First-principles data

## In2SbSe (P4/mmm, no. 123)
HISS results
calculated band gap Eg: 0.00 eV

## Mo2RuCu (P4mm, no. 99)
GGA-PBEsol results
direction-averaged ρλ: 9.951 10⁻¹⁶ Ω m²
resistivity–mean free path product in the basal plane: 9.781 10⁻¹⁶ Ω m²
ρ0λ along c: 10.31 10⁻¹⁶ Ω m²
ν (Hill average): 0.390
longitudinal wave velocity of the polycrystalline aggregate: 5.731 km s⁻¹
transverse elastic wave velocity in the polycrystal: 2.438 km s⁻¹

## PtSnS2Te2 (P3m1, no. 156)
rVV10 results
remark: doubtful: it relaxed to a cell whose proportions differ from the given one's by over 8%
calculated band gap Eg: 0.00 eV

## La2ZnHfO6 (R-3, no. 148)
GGA-PBEsol results
mean atomic volume: 13.0 Å3/atom

## ScIr2Ga (Fm-3m, no. 225), -2% biaxial strain in the (110) plane
GGA-PBEsol results
remark: without LO-TO splitting
highest-frequency Γ mode without LO–TO splitting: 310 1/cm

## La2PtTe (R-3m, no. 166)
HISS results
lowest zone-centre optic mode frequency (negative when imaginary): 67.79 1/cm

## Hf2N2Se (P-3m1)
LC-ωPBE results
calculated band gap Eg: 6.08 eV

## W2IrPt (Pmm2, no. 25)
r2SCAN+SOC results
formation energy per atom: -0.27 eV atom⁻¹

## LaMnSi (P4/nmm, no. 129), on the lattice of LaMnGe
GGA-PBEsol results
remark: without LO-TO splitting
highest-frequency Γ mode without LO–TO splitting: 346 1/cm

## Co2Al2Si (P-3m1, no. 164)
DFT-LDA results
mean atomic volume: 12.4 Å3/atom

## Zn2CdTe3 (Cmc21)
PET-MAD-S 1.6+D3(BJ) (machine-learned potential) results
bulk modulus: 46 GPa

## TiAuCuZn (F-43m, no. 216)
rMS-RPBEl results
mean atomic volume: 14.8 Å3/atom

## NiAu2 (I4/mmm, no. 139)
EAM (force field) results
bulk modulus: 154 GPa

## CaMgLa2 (Fm-3m, no. 225)
BLYP results
lowest zone-centre optic mode frequency (negative when imaginary): 88.16 1/cm

## Be3Cd2Zn2Te7 (R3m, no. 160)
r²SCAN results
formation energy per atom: -0.46 eV atom⁻¹

## Sb3Al2P3As2 (Imm2, no. 44)
MACE-MPA-0 (machine-learned potential) results
remark: without LO-TO splitting
highest-frequency Γ mode without LO–TO splitting: 395 1/cm